Calculated properties

## α-cristobalite SiO2(101) with 4.9 single silanols per nm², band of the O-H stretch of hydrogen-bonded OH bonded to Hf and Si (one mode per cell) at the reacting site before the step O-HfCl3* + O → O-HfOCl2* + Cl (earlier: HfCl4 binds at O-H and loses Cl as HCl), 1.6 nm² cell
r2SCAN+rVV10 results
remark: such values missed their lab check in r2SCAN+rVV10; rough for a hydrogen-bonded group
anharmonic wavenumber (Morse estimate): 3326 cm-1